Calculated properties

orthorhombic LuFeO3(100) (Pnma, no. 62), 11.0 Å film / HSE06 / net spin moment 1.00 μ_B/atom